Computed values

SevenNet-l3i5 (machine-learned potential) gives orthorhombic perovskite TiBaO3 (-2.4% biaxial strain in the (100) plane) a frequency of the lowest Γ-point optical mode (negative values denote imaginary frequencies) of -194.7 1/cm.
DFT (PBEsol) gives Al3Co in #221 (+2.4% uniaxial strain along [111], other dimensions held) a frequency of the lowest Γ-point optical mode (negative values denote imaginary frequencies) of 110.4 1/cm.